According to r²SCAN+rVV10 with HSE06 band edges, H on Te's site in BiSbTe3 (P2/m) (an ordered alloy, on the 2n site with 1 Sb + 2 Bi neighbours at a mean 3.04 Å, with the pure elements as reservoirs) (remark: an unsure finite-size correction; a lower state may be missing; not checked against measurements) has a defect formation energy at mid-gap of 1.70 eV and a favoured charge state with the Fermi energy at the middle of the band gap of 1 e.

At the r2SCAN level, the silicon-nitrogen pair (Si_{As}–N_{As}) in zinc-blende gallium arsenide (#216) (charge -1, Cs symmetry, local vibrational mode: the 2nd highest of 6) shows a wave number within the harmonic approximation of 450 cm-1, a harmonic mode frequency ω (64-site supercell, Brillouin zone sampled at one point) of 448 cm-1 and a harmonic frequency ω with nitrogen-15 substituted for the defect's nitrogen-14 atom of 436 cm-1.

According to optB88-vdW//rev-vdW-DF2, SiHCl3 adsorbed on (112)-oriented, Si-terminated tetragonal MoSi2 after prior adsorption of 14.5 F atoms/nm² (A = 1.24 nm²) (remark: the same calculation in rev-vdW-DF2 missed its lab check on clean surfaces; the surface itself rearranges; the layer has a lower arrangement that the search missed; may include a further rebuilding of the surface) has an energy of adsorption (negative = exothermic) of -0.56 eV and a ΔE_ads relative to the clean surface (positive = weaker adsorption) of -0.06 eV.

At the r2SCAN level, the C-N pair (interstitial C and interstitial N) in RuAl (Pm-3m) (CsCl type structure, 108-site supercell) (remark: not checked against measurements) shows a binding energy (most stable structure identified, positive for attraction and negative for repulsion) of 0.000 eV.

At the r²SCAN+rVV10//rev-vdW-DF2 level, Ni(CH3C(CH2)CH3)Cl adsorbed on Al-terminated NiAl(100) (remark: the same calculation in rev-vdW-DF2 missed its lab check; a bond is so stretched that an adsorbate may be little more than its pieces) shows an E_form using solid Ni and CH4, HCl and H2 gases as references of -0.07 eV.

According to r2SCAN, an O atom (bonded to 4 Zn; 2.86 Å from the defect) at an O vacancy holding one H (charge -1; as H on metal; the missing O was bonded to 1 In and 2 Zn; nearest metals Zn at 1.6 Å, Zn at 1.8 Å, In at 1.8 Å, Zn at 2.8 Å and In at 2.9 Å) in amorphous In-Ga-Zn oxide (In:Ga:Zn = 1:1:4) (remark: not checked against measurements; a learned potential made the glass; metals trap two of the electrons, and in HSE06 such forms are almost never as stable as charge +1; without the cell's charged background, about 0.2 eV higher per unit of positive charge; with the core hole its sign may differ) has an O 1s XPS binding energy shift (initial-state approximation) referenced to the mean of all O sites in the defect-free film of -0.24 eV and an initial-state O 1s core-level shift (CLS) from the same atom's binding energy in the pristine structure of -0.11 eV.

At the r2SCAN level, one impact of a neutral 25 eV Ar atom on Si(111), with one H on each top Si atom, after 7.8 exchanges per nm² of H for Br (incident along the normal, aimed at a point 0.1 Å from the highest Si atom, on a line that passes 0.10 Å from Br 2.2 Å above the top and 0.10 Å from Si at the top, slab at 0 K, at the moment of the greatest force on the projectile) (remark: not checked against measurements; one trajectory, not a mean) shows an E_pot relative to the resting slab plus the isolated projectile of 17.80 eV.

According to B3LYP-D4/C-PCM with 12 explicit outer waters, [Ga(C3H2O4)3]3- in aqueous media (octahedral, singlet, ligand bound by 6 carboxyl O; ligand, in any protonation state: malonate) has a dav(Ga–O_carboxyl) of 1.981 Å, a count of donated hydrogen bonds to outer-sphere water of 0.00 and a number of H-bonds accepted by the solute from the outer waters of 11.